Calculated properties

GGA-PBE run on Ga8P7Sb (Cm), +4.5% uniaxial strain along [010] finished: longest center-to-vertex distance in the P coordination polyhedron = 2.467 Å, average transverse strain = -0.921 %
PBE+D3(BJ) run on NiPS3 (No. 12), (001)-plane biaxial strain: +1% finished: longest center-to-vertex distance in the P coordination polyhedron = 2.173 Å, εzz (z normal to the (001) plane) = -0.422 %
GGA-PBEsol run on sarcopside-type Ni3P2O8 (P21/c), at 9 GPa finished: longest center-to-vertex distance in the P coordination polyhedron = 1.600 Å, relative volume change = -6.764 %
r²SCAN run on AlGaNP (No. 8), (001)-plane biaxial strain: +1.6% finished: longest center-to-vertex distance in the P coordination polyhedron = 2.397 Å, εzz (z normal to the (001) plane) = -1.317 %
GGA-PBEsol run on B4N3P (Cm), +0.75% biaxial strain in the (001) plane finished: longest center-to-vertex distance in the P coordination polyhedron = 1.865 Å, εzz (z normal to the (001) plane) = -0.362 %
r²SCAN run on FK2O3P (No. 62), +2.4% uniaxial deformation along [100] finished: longest center-to-vertex distance in the P coordination polyhedron = 1.653 Å, average transverse strain = -0.510 %
GGA-PBEsol run on ordered AlP0.25As0.5Sb0.25 (No. 25) finished: longest center-to-vertex distance in the P coordination polyhedron = 2.415 Å
GGA-PBEsol run on orthorhombic NbO5P (No. 62) finished: longest center-to-vertex distance in the P coordination polyhedron = 1.542 Å
GGA-PBEsol run on ordered In0.75Ga0.25P0.25Sb0.75 (No. 25), (001)-plane biaxial strain: +0.75% finished: longest center-to-vertex distance in the P coordination polyhedron = 2.613 Å, εzz (z normal to the (001) plane) = -0.798 %
GGA-PBEsol run on O7P2Pb2 (No. 14), (001)-plane biaxial strain: +3% finished: longest center-to-vertex distance in the P coordination polyhedron = 1.599 Å, εzz (z normal to the (001) plane) = -0.457 %
GGA-PBE run on Ga5InP6 (No. 8), (001)-plane biaxial strain: +3% finished: longest center-to-vertex distance in the P coordination polyhedron = 2.577 Å, εzz (z normal to the (001) plane) = -2.415 %
GGA-PBEsol run on CdP4 (No. 14), +1.5% uniaxial deformation along [001] finished: longest center-to-vertex distance in the P coordination polyhedron = 2.279 Å, average transverse strain = -0.433 %
GGA-PBE run on AlB5P6 (Cm), +0.8% uniaxial strain along [100] finished: longest center-to-vertex distance in the P coordination polyhedron = 2.259 Å, average transverse strain = -0.124 %
rev-vdW-DF2 run on AlB5N4P2 (No. 8), at 4 GPa finished: longest center-to-vertex distance in the P coordination polyhedron = 1.866 Å, relative volume change = -11.59 %
GGA-PBEsol run on AgInPBr (I212121), at 2 GPa finished: longest center-to-vertex distance in the P coordination polyhedron = 2.445 Å, relative volume change = -4.920 %
GGA-PBEsol run on ordered Ga0.5Al0.5As0.5P0.5 (No. 25), at 1.5 GPa finished: longest center-to-vertex distance in the P coordination polyhedron = 2.365 Å, relative volume change = -1.827 %
GGA-PBEsol run on Nb2P3Ta (No. 44) finished: longest center-to-vertex distance in the P coordination polyhedron = 2.525 Å
GGA-PBEsol run on ordered NbAs0.5P0.5 (No. 7), +1.5% uniaxial deformation along [001] finished: longest center-to-vertex distance in the P coordination polyhedron = 2.582 Å, average transverse strain = -0.376 %
GGA-PBEsol run on Ca3PSb (Pmm2), -0.75% biaxial strain in the (010) plane finished: longest center-to-vertex distance in the P coordination polyhedron = 2.887 Å, εzz (z normal to the (010) plane) = 0.448 %
GGA-PBE run on K2MnPI (Ima2), +2% biaxial strain in the (100) plane (remark: not the ground state) finished: longest center-to-vertex distance in the P coordination polyhedron = 2.370 Å, εzz (z normal to the (100) plane) = -1.212 %
r²SCAN run on InKP2S7 (No. 5), (010)-plane biaxial strain: -1.5% finished: longest center-to-vertex distance in the P coordination polyhedron = 2.141 Å, εzz (z normal to the (010) plane) = 0.884 %
GGA-PBEsol run on CuMgP (No. 62), (100)-plane biaxial strain: +1% finished: longest center-to-vertex distance in the P coordination polyhedron = 2.758 Å, εzz (z normal to the (100) plane) = -0.585 %
GGA-PBEsol run on Hg4P4PbSi (No. 38) finished: longest center-to-vertex distance in the P coordination polyhedron = 2.166 Å
rev-vdW-DF2 run on MnPS3 (C2/m), +1.6% biaxial strain in the (001) plane finished: longest center-to-vertex distance in the P coordination polyhedron = 2.203 Å, εzz (z normal to the (001) plane) = -0.639 %